Calculated properties

Task: estimate the HISS result for Ag1 I4 In1 [No. 82] (at 3 GPa).
Answer: calculated minimum direct band gap 2.889 eV

Q: What does HSEsol give for Lu1 O8 Sc1 Ta2 [No. 5] (on the lattice of YLuTa2O8)?
A: The calculated minimum direct band gap is 5.485 eV.

Task: estimate the HSE06 result for Br4 In1 K1 Tl2 [No. 10] (-0.8% biaxial strain in the (100) plane).
Answer: calculated minimum direct band gap 2.448 eV

Q: What does HSE06 give for CsK3Cl4 [Cmmm] (+4.5% biaxial strain in the (010) plane, other dimensions held)?
A: The calculated minimum direct band gap is 5.936 eV, the strain energy is 14.84 meV per atom and the half-trace of the in-plane stress tensor (compression negative) is 1.307 GPa.